First-principles data

Crystal & Symmetry & Method & Calculated least direct gap [eV] \\
\hline
K₆Te₅ & R3m & DFT (PBE) & 0.65 \\
CsNa₂Sb & Fm-3m & HSE06 hybrid DFT & 1.36 \\